SrLaVO4 (space group Cmmm) was studied in OFR2 (remark: doubtful: it includes the strain energy of another functional's geometry), where its E_form equals -3.06 eV atom⁻¹.
CuTiB (space group R3̄m) was studied in LDA (remark: doubtful: it includes the strain energy of another functional's geometry), where its E_form equals -0.44 eV atom⁻¹.
Within r²SCAN+rVV10, Mg₂SrP₂O₈ (space group R3m) (remark: doubtful: it includes the strain energy of another functional's geometry) is found to have an E_form of -2.84 eV atom⁻¹.
ordered Sn₂SiTe₀.₅Se₀.₅ (space group P6̄m2) was studied in PBEsol+SOC (remark: doubtful: it includes the strain energy of another functional's geometry), where its E_form equals -0.01 eV atom⁻¹.
ZrCaN₂ (space group R3̄m) was studied in vdW-DF3-opt2, where its E_form equals -1.78 eV atom⁻¹.
ordered Hf₀.₅Ti₁.₅Si (space group Fmm2) was studied in LDA (remark: doubtful: it includes the strain energy of another functional's geometry), where its E_form equals -0.71 eV atom⁻¹.
Pt₂Cr (space group Immm) was studied in LDA (remark: not the ground state; doubtful: it includes the strain energy of another functional's geometry), where its E_form equals -0.19 eV atom⁻¹.
Within r²SCAN+D3(BJ), Al₄N₂PAs (space group Pmm2) is found to have an E_form of -0.39 eV atom⁻¹.
Within PBEsol, ZnAg₂SiO₄ (space group I4̄) is found to have an E_form of -1.45 eV atom⁻¹.
Within vdW-DF2, In2Ga3Sb5 (space group Cm) is found to have an E_form of -0.15 eV atom⁻¹.
Within HSE06, Ni₄PdPt₃ (space group P4mm) (remark: doubtful: it includes the strain energy of another functional's geometry) is found to have an E_form of -0.23 eV atom⁻¹.
CuPdZr₂ (space group P4/mmm) was studied in PET-OMAD-S (machine-learned potential), where its E_form equals -0.36 eV atom⁻¹.
Within PBEsol, Fe3ZnCd2 (space group P4/mmm) is found to have an E_form of 0.25 eV atom⁻¹.
V2Sn (space group I4/mmm) was studied in HSE06 (remark: doubtful: it includes the strain energy of another functional's geometry), where its E_form equals -0.16 eV atom⁻¹.
Within BLYP, Sc₂SbS (space group R3̄m) (remark: doubtful: it includes the strain energy of another functional's geometry) is found to have an E_form of -1.34 eV atom⁻¹.
Co₆Ir (space group R3̄m) was studied in PBEsol, where its E_form equals 0.09 eV atom⁻¹.
CoFeMn₃Ge₃ (space group P6₃22) was studied in PBEsol, where its E_form equals -0.12 eV atom⁻¹.
Within LDA, TiW₄Nb₂Ta (space group R3̄m) (remark: doubtful: it includes the strain energy of another functional's geometry) is found to have an E_form of -0.05 eV atom⁻¹.
Within PBEsol, InMn₂W (space group P4/mmm) is found to have an E_form of 0.15 eV atom⁻¹.
SnTiPb₂O₆ (space group Pmm2) was studied in MACE-MPA-0+D3(BJ) (machine-learned potential), where its E_form equals -2.07 eV atom⁻¹.
Within SevenNet-l3i5 (machine-learned potential), Ti₂ZrTaO₈ (space group P422) is found to have an E_form of -2.94 eV atom⁻¹.
GaNiCo₈W₂ (space group P3m1) was studied in TM (remark: doubtful: it includes the strain energy of another functional's geometry), where its E_form equals 0.06 eV atom⁻¹.
Within LDA, ordered Sr₀.₅Ca₀.₅AuSi (space group P3̄m1) (remark: doubtful: it includes the strain energy of another functional's geometry) is found to have an E_form of -0.69 eV atom⁻¹.
Within HSE06, ordered Cd₀.₂Hg₀.₆Mg₀.₂Se (space group C222) is found to have an E_form of -0.61 eV atom⁻¹.